Calculated properties

We ran HSEsol on Ag(Zn) (site 1 of 3) in Mg2Zn5O7 (C2/m) (site fraction 1/15) and found that its computed energy gap between occupied and unoccupied states is 1.701 eV, its total magnetic moment per cell is 1 μ_B and its maximum site-projected spin moment is 0.490 μ_B.